First-principles data

crystal	space group	case	functional	remark	result
intermediate complex in the ligand exchange NbCl5 + Al(C2H5)3 → Nb(C2H5)Cl4 + Al(C2H5)2Cl in the gas phase	-	spin singlet, original and newly formed bonds coexisting	ωB97X-D3(BJ)	-	Nb-Cl bond length (bond that breaks during the reaction) 2.54 Å; Mayer bond order (MBO) of the Nb–Cl bond cleaved during the reaction 0.63; Al-C bond length (bond that breaks during the reaction) 2.16 Å; Mayer bond order (MBO) of the Al–C bond cleaved during the reaction 0.43; Nb–C separation for the bond created by the reaction 2.37 Å; Mayer bond order (MBO) of the Nb–C bond created during the reaction 0.67
formation of Al(CH3CH(CH2)CH3)2I* and TaI4* from Al(CH3CH(CH2)CH3)2* and TaI5* on the Al termination of Al3Ta(110)	-	-	r²SCAN+rVV10//rev-vdW-DF2	the same calculation in rev-vdW-DF2 missed its lab check; close to its periodic image, so may depend on the cell's size; a lower minimum lies just before the saddle; the top lies below the separated reactants or products	E_act vs. separately adsorbed reactants -0.17 eV
CH3CHCHC adsorbed on W(110)	-	-	rev-vdW-DF2	-	Bader charge on the adsorbate (net) -1.29 e; work function change upon adsorption at one adsorbate per 1.14 nm² -0.53 eV; harmonic ν_max of the adsorbate 3025 cm^-1
L10 PdZn	P4/mmm	(001) top surface, current in that plane and perpendicular to [100], single crystal with fully diffuse surfaces	r²SCAN + a Boltzmann size-effect model	not checked against measurements; its bulk resistivity comes from a calculation that missed its lab check	resistivity at 295 K for a film thickness of 5 nm 29.7 μΩ-cm; resistivity at 295 K for a film thickness of 10 nm 17.8 μΩ-cm; resistivity at 295 K for a film thickness of 20 nm 11.3 μΩ-cm
SiH3SiH2 adsorbed on Ni/Si-terminated NiSi(111)	-	-	rev-vdW-DF2	this method missed its lab check	reaction energy of formation from gaseous SiH4 and gaseous H2 -0.99 eV
the aqueous cleavage of the Ge-Ge bond of GeH2(OH)-GeH3 (a cluster model of germanium) by F⁻	-	3 further explicit waters, etchant at 1 mol/L, associative path	r²SCAN-D4/SMD//B3LYP-D4	this method missed its lab check	ΔG(separated reactants → reactant complex) at 25 °C 24.5 kJ/mol; Gibbs free energy of the first intermediate (adduct) relative to the separated reactants at 25 °C 45.1 kJ/mol; free energy of the second transition state (Ge–Ge bond breaking) with respect to the isolated reactants at 25 °C 109.5 kJ/mol; G_rel of intermediate 2 after bond scission and attachment of a new group to the center (25 °C, reference: separated reactants) 104.4 kJ/mol; Gibbs free energy of intermediate 3 (bond cleaved, new group on the central atom) relative to the separated reactants at 25 °C 107.9 kJ/mol; free energy of the H-transfer transition state TS4 relative to the isolated reactants at 25 °C 110.2 kJ/mol
In-Zn-O in the amorphous phase (In:Zn at. ratio 5:1)	-	O atom (bonded to 3 In and 1 Zn; 3.00 Å from the defect) at interstitial H (charge -1; as H on metal; nearest metals In at 1.9 Å, In at 1.9 Å, Zn at 2.8 Å, Zn at 2.9 Å and In at 3.1 Å)	HSE06 on r²SCAN geometries	such values missed their lab check; a learned potential made the glass; usually not the lowest form at this charge; includes a lasting rearrangement of the glass	C_Q(¹⁷O) -1.76 MHz
the first transition state in the aqueous cleavage of the Ge-Ge bond of Ge(OH)3-GeH3 (a cluster model of germanium) by HF	-	3 further explicit waters, etchant at 1 mol/L, associative path; at this point: Ge-F forms and H transfer	ωB97M-V/SMD//B3LYP-D4	-	Ge-Ge Wiberg bond order (bond to the leaving group) 0.91; IAO-derived charge of the germanium center 1.35 e; q_IAO(leaving Ge) 0.29 e; forming-bond Ge–F Wiberg index 0.17
the gas-phase dissociative electron attachment e⁻ + AlMe3(CO) → AlMe2(CO)⁻ + CH3	-	-	ωB97M-V//ωB97X-D3(BJ)	not checked against measurements; spin-contaminated	thermodynamic threshold energy at 0 K 2.62 eV
H/RuAl(110) with 8.0 H atoms nm⁻² adsorbed on the originally clean surface	-	reaction 1/2 H2(g) → H(surface), 1.00 nm² slab cell	RPBE//r²SCAN+rVV10	r2SCAN+rVV10 missed its lab check; r2SCAN+rVV10's magnetism here may be an artefact	cumulative average reaction energy up to this coverage, starting from zero -0.58 eV; mean energy change of the reaction on going from 4.0 nm⁻² to this coverage -0.61 eV
free pair of neutral chlorine and lutetium atoms	-	unrestricted formalism, lowest electronic state obtained	scalar-relativistic r²SCAN	spin-contaminated, so the true ground state's may differ	number of spin-up minus spin-down electrons with the atoms 1 Å apart 0.00; number of spin-up minus spin-down electrons with the atoms 1.1 Å apart 2
3C-silicon carbide	-	substitutional bromine impurity at the carbon site (Br_C), +3 charge state, 1 × 10²⁰ defects per cm³, excluding phonon scattering by free carriers	PBEsol (partly with r²SCAN force constants) + T-matrix and Boltzmann transport	the same calculation in r2SCAN missed its lab check on dopants that give free carriers; the defect's scattering is probably a little low; may not be converged in the phonon mesh; from a small supercell, whose images affect the defect strongly	phonon heat conductivity at a temperature of 200 K 258 W m-1 K-1; phonon heat conductivity at a temperature of 400 K 145 W m-1 K-1; phonon heat conductivity at a temperature of 600 K 104 W m-1 K-1
gas-phase reaction Te(iPr)2 → TeH(iPr) + propene	-	-	ωB97M(2)//PBE0-D3(BJ)	not checked against measurements	ΔH_rxn at 298 K 93.6 kJ/mol
gas-phase reaction YCp3(NCMe) → YCp3 + MeCN	-	NCMe: acetonitrile	a collision-limit estimate on ωB97M-V//PBE0-D3(BJ)	not checked against measurements	upper bound on log10(k∞/s⁻¹) at 200 °C 10.3; upper bound on log10(k∞/s⁻¹) at 300 °C 11.5; upper bound on log10(k∞/s⁻¹) at 400 °C 12.4
a-SiO2 with a surface OH coverage of 4.1 per nm²	-	reaction O-H* + Ir(acac)3 → O-Ir(acac)2* + Hacac (Ir(acac)3 = tris(acetylacetonato)iridium) at a full inhibitor layer of (dimethylamino)trimethylsilane (bound by SiMe3(NMe2) + H* → SiC3H9* + C2H7N; 2.8 per nm²), surface cell area 1.45 nm², p = 10 Pa	transition-state theory on ωB97M-V//r²SCAN+rVV10	not checked against measurements; from a constrained structure, not a true saddle; one patch of a glass that a learned potential made; the slab has a lower form; with estimated vibrations	log10 of the reactive sticking probability at 250 °C -40.4
CF2O* → CF2* + O* on Mo(110)	-	-	r²SCAN+rVV10//rev-vdW-DF2	the same calculation in rev-vdW-DF2 missed its lab check	ETS − EIS, with the adsorbed reactant as initial state 0.15 eV; ETS relative to the gas-phase reactant -1.52 eV
gas-phase dissociative electron attachment e⁻ + RhCp(CO)(NCMe) → Rh(CO)(NCMe) + Cp⁻	-	NCMe: acetonitrile	r²SCAN-D4//ωB97X-D3(BJ)	not checked against measurements	thermodynamic threshold energy at 0 K 1.39 eV
the gas-phase dissociative electron attachment e⁻ + Sc(OH) → Sc + OH⁻	-	-	B2GP-PLYP-D3(BJ)//ωB97X-D3(BJ)	not checked against measurements	thermodynamic threshold energy at 0 K 3.16 eV
gas-phase ion-pair formation e⁻ + GaMe(tBu) → GaMe⁺ + tBu⁻ + e⁻	-	-	r²SCAN-D4//ωB97X-D3(BJ)	not checked against measurements	thermodynamic threshold energy at 0 K 8.88 eV
low-density a-InGaZnO4 (ρ = 4.75 g/cm³)	-	Ga atom (bonded to 3 O; to 4 O without the defect; 1.74 Å from the defect) at an O vacancy (charge 0; the missing O was bonded to 2 In and 1 Ga; nearest metals In at 1.7 Å, Ga at 1.7 Å, In at 1.8 Å, Zn at 3.4 Å and In at 3.8 Å)	DFT (r2SCAN)	not checked against measurements; a learned potential made the glass; with the core hole its sign may differ	ΔEB(Ga 1s, initial state) with respect to the pristine-film Ga average 0.54 eV; change in the atom's initial-state Ga 1s binding energy on introducing the defect 0.78 eV
tetragonal rutile stannic oxide	-	substitutional aluminum impurity at the tin site (Al_Sn), charge 0, spin 1/2, about C2v symmetry, nucleus: Sn with 6 O at 2.06 to 2.09 Å, 4.14 Å from the atom with the most spin, mean of 4 alike	r²SCAN on HSE06 geometries	-	atomic spin population (Voronoi partitioning) -0.001 electrons
P2 Ru2 Y1	I4/mmm, No. 139	geometry optimized at the r²SCAN level	PBEsol + Boltzmann transport with a constant mean free path	the same calculation in r2SCAN missed its lab check	apparent Hall density at T = 295 K based on the magnitude of the average RH 1.55 ×10²² cm⁻³; μ_Hall/ℓ (T = 295 K, MFP ℓ in nm) 2.55 cm² V⁻¹ s⁻¹
gas-phase reaction [Pb(OEt)2]2 → 2 Pb(OEt)2	-	-	CCSD(T)//PBE0-D3(BJ)	not checked against measurements	ΔH_diss(298 K) 179.2 kJ/mol
the Zr adatom on Al/Zr-terminated L12 Zr3Al(100)	-	top atoms shifted to the lowest form found in the cut's own cell	DFT (r2SCAN)	not checked against measurements; its lowest form is Zr on Al's site plus Al adatom; may include the magnetism of the slab's underside; uses lower magnetic states in which it wasn't relaxed	Vineyard effective frequency 7.5 THz; magnitude of the imaginary frequency at the transition state 1.9 THz